Computed values

Formula; Theory; Remark; Valence offset (film less substrate) [eV]; Conduction offset (film less substrate) [eV]
CaTe(100)/CuInO2(01-12); r2SCAN+rVV10 with HSE06 band edges; -; 0.681; 1.02
CsS(101)/Sr2In2O5(100); r2SCAN+rVV10 with HSE06 band edges; -; 0.208; 0.613
Th2N2Te(101)/SnO2(110); r2SCAN+rVV10 with HSE06 band edges; -; 3.35; 2.54
Ag2SO4(011)/SrCN2(01-12); r2SCAN+rVV10 with HSE06 band edges; -; -0.587; -1.83
F-43m InAs(110) on P21/m PbTi3O7(100); r2SCAN+rVV10 with HSE06 band edges; -; 1.58; -1.41
GdNbO4(010)/ZrMo2O8(11-1); r2SCAN+rVV10 with HSE06 band edges; 4f levels left out; 0.538; 1.40
MnTe(0001)/BeTe(111)B; r2SCAN+rVV10 with HSE06 band edges; -; -0.803; -2.12
CaB2O4(001)/BaSnO3(110); r2SCAN+rVV10 with HSE06 band edges; -; 0.290; 4.93
Sb2Te3(0001)/Bi2Te3(0001); r2SCAN+rVV10 with HSE06 band edges; -; 0.513; 0.463
rhombohedral MoS2(0001)/hexagonal CdS(0001)B, fit 2; r2SCAN+rVV10 with HSE06 band edges; -; -0.0445; -0.825
HfSe3(10-1)/CuInSe2(101), fit 2; r2SCAN+rVV10 with HSE06 band edges; -; 0.279; 0.364
Li2CN2(101)/Ge(110); r2SCAN+rVV10 with HSE06 band edges; -; -2.32; 1.93
Zn2PN3(100)/LaRhO3(110); r2SCAN+rVV10 with HSE06 band edges; -; -0.137; 1.93
LaInO3(110)/CaPdF6(01-12); r2SCAN+rVV10 with HSE06 band edges; -; 2.82; 2.73
Si2N2O(110)/tetragonal GeO2(100); r2SCAN+rVV10 with HSE06 band edges; -; 2.02; 4.92
SrCaSi(100)/cubic CdSe(110); r2SCAN+rVV10 with HSE06 band edges; -; 1.66; 1.12
CdCN2(01-12)/La2O2Se(0001); r2SCAN+rVV10 with HSE06 band edges; -; -0.441; -0.105
Cu2O(110)/InP(110); r2SCAN+rVV10 with HSE06 band edges; -; -0.0209; 0.549
HfSe3(001)/Ta3N5(001); r2SCAN+rVV10 with HSE06 band edges; -; -0.845; -2.25
P42/mnm ZnF2(100) on P-4m2 CdZnTe2(112) [zincblende (110)]; r2SCAN+rVV10 with HSE06 band edges; -; -4.14; 0.480
YSF(0001)/BaZnO2(10-10); r2SCAN+rVV10 with HSE06 band edges; -; 0.300; -0.147
BaF2(110)/Cu2MgSiS4(010); r2SCAN+rVV10 with HSE06 band edges; -; -3.63; 2.09
Fm-3m Ba2MgWO6(111) on R-3m Al4C3(0001); r2SCAN+rVV10 with HSE06 band edges; -; -2.35; -0.203
I4/mmm Na2HgO2(001) on Fm-3m Rb2SnCl6(100); r2SCAN+rVV10 with HSE06 band edges; -; 2.09; 1.10